Simulation summary

Crystal & Space group & System & Theory & Remark & Result \\
\hline
Zr$_5$Sb$_3$P & P6$_3$/mcm & structure optimized with r2SCAN & r2SCAN & - & mean Fermi velocity 3.47 ×10⁵ m/s \\
V_O defect in amorphous In-Ga-Zn oxide, In/Ga/Zn = 2/1/3 & - & sample #6, 162 atoms & HSE06 + transition-state theory with r2SCAN prefactors & a learned potential made the glass; not checked against measurements & log10 of the defect's diffusivity in cm²/s (charge +2, at 100 °C) -18.9; log10 of the defect's diffusivity in cm²/s (charge +2, at 200 °C) -15.2; log10 of the defect's diffusivity in cm²/s (charge +2, at 300 °C) -12.8; log10 of the defect's diffusivity in cm²/s (charge +2, at 400 °C) -11.1 \\
surface reaction CCN* → C2* + N* on the Si-terminated PtSi(011) surface (axes b < a < c) & - & - & rev-vdW-DF2 & not checked against measurements; the surface itself rearranges & reaction energy (each species adsorbed separately) 1.91 eV \\
gas-phase reaction BMe2(StBu) → BMe2(SH) + Me2C=CH2 & - & - & PBE0-D3(BJ) & - & magnitude of the transition state's imaginary frequency 684 cm-1; C-H distance in the transition state (breaking bond) 1.217 Å; S-C distance in the transition state (breaking bond) 2.859 Å; S-H distance in the transition state (forming bond) 1.884 Å \\